First-principles data

Calculations on a neutral vacancy on the Na sublattice (VNa) in rock-salt NaCl (32-atom cell) with PBE (remark: doubtful: the moment doesn't fit the electron count, so bands are partly filled on this k-mesh) yield a total spin moment ms of the cell of 0.877 μ_B and a largest atomic spin magnetic moment of 0.074 μ_B. With HSE06@PBE, we obtain for trigonal Sn₃S₅Se (space group P3m1, no. 156) (remark: doubtful: the k-points may have missed a band edge, or a crossing of bands) a calculated largest Eg near the Fermi energy of 1.486 eV and a calculated gap between the highest occupied and lowest unoccupied levels of 1.486 eV. Calculations on Ti2AuCu (space group P4mm) with WC (remark: doubtful: it includes the strain energy of another functional's geometry) yield an E_f of -0.32 eV/atom. Calculations on trigonal Ba₂SrZr₂SnO₉ (space group P3m1, no. 156) with PBE yield a mean atomic volume of 14.8 Å³ per atom. With LDA, we obtain for P substituting for Se in trigonal Se (space group P3221) (1 in 27) (remark: doubtful: it relaxed to a cell whose proportions differ from the given one's by over 8%) a substitution energy E_sub of 0.43 eV. Calculations on a neutral C vacancy (site 1 of 4) in TaSi3C4 (space group P3m1) (32-atom cell) with AM05 yield an electronic density of states near the Fermi level (within about 0.4 eV) of 0.206 states/eV per atom. With HSE06@PBE, we obtain for a tetragonal Ba₂HfO₄(001) slab (space group I4/mmm, no. 139) (20.3 Å film) a calculated minimum vertical band gap of 4.148 eV. With PBE, we obtain for a cubic TiNbRu₂(110) slab (space group Fm3̄m, no. 225) (8.8 Å film) a workfunction of 4.44 eV. With r2SCAN, we obtain for an In-for-Si substitution (InSi) in tetragonal WGeSi (space group I4mm, no. 107) (20% In) an electronic density of states near the Fermi level (within about 0.4 eV) of 0.258 states/eV per atom. With PBEsol, we obtain for the (110) surface of PdNi3 (space group Pmmm) (6.2 Å film) a γ_surf of 2.00 J/m2. With PW91, we obtain for rhombohedral PbHgTe₂ (space group R3m, no. 160) a hole effective mass (harmonic mean over directions) of 0.421 m_0. Calculations on a Cl-for-Te substitution (ClTe) (next to 3 Al and 1 Cu) in trigonal CuAlTe₂ (space group P3m1, no. 156) (12.5% Cl) with PBE+D4 yield a calculated gap between the highest occupied and lowest unoccupied levels of 0.000 eV.